## monoclinic Ir8Ni3 (space group C2/m)
MACE-MPA-0 (machine-learned potential) results
lowest zone-centre optic mode frequency (negative when imaginary): 76.19 cm^-1

## triclinic Au5In6Sb4 (space group P1)
r²SCAN+D4 results
DOS within ~0.4 eV of EF: 0.356 states/eV per atom